{"formula": "Sc2 Te3", "sg": "R-3", "xc": "HISS", "calculated Eg^dir [eV]": 1.483}